Simulation summary

We ran PET-OMat-S (machine-learned potential) on ordered Ta0.5Nb0.5Fe2Pt (P4/mmm, tetragonal) (periodic 1/1 multilayer) and found that its elastic stiffness coefficient c44 is 125.8 GPa, its Poisson's ratio (Hill) is 0.161, its isotropic aggregate VP is 3.832 km s⁻¹, its vt (polycrystal) is 2.435 km s⁻¹ and its elastic Debye temperature θD is 331.9 K.
When intermetallic Hf4Fe3Ir (P4/mmm, tetragonal) is calculated with PET-OMat-S (machine-learned potential), the elastic stiffness coefficient c44 is 65.28 GPa, the highest Γ-point phonon frequency of the simulation cell is 216.9 cm-1, the Poisson's ratio (Hill) is 0.328, the isotropic aggregate VP is 4.306 km s⁻¹, the vt (polycrystal) is 2.178 km s⁻¹ and the elastic Debye temperature θD is 288.4 K.
When intermetallic MoWIrCo (P4/mmm, tetragonal) (periodic 1/1 multilayer) is calculated with PET-OMat-S (machine-learned potential), the elastic stiffness coefficient c44 is 179.2 GPa, the Poisson's ratio (Hill) is 0.298, the isotropic aggregate VP is 5.420 km s⁻¹, the vt (polycrystal) is 2.908 km s⁻¹ and the elastic Debye temperature θD is 400.0 K.
We ran EAM (force field) on intermetallic MoNi3Pd4 (P-4m2, tetragonal) and found that its elastic stiffness coefficient c44 is 73.19 GPa, its highest Γ-point phonon frequency of the simulation cell is 233.2 cm-1, its Poisson's ratio (Hill) is 0.392, its isotropic aggregate VP is 4.419 km s⁻¹, its vt (polycrystal) is 1.861 km s⁻¹ and its elastic Debye temperature θD is 260.7 K.